Calculated properties

* CH3O* on Rh(111) at an acac precoverage of 1.3 nm⁻², 1.57 nm² cell, acac: acetylacetonate: rev-vdW-DF2 shortest interfacial O–Rh bond, adsorbate O to surface Rh 2.12 Å, d(C–H) in the adsorbate 1.10 Å, d(C–O) in the adsorbate 1.43 Å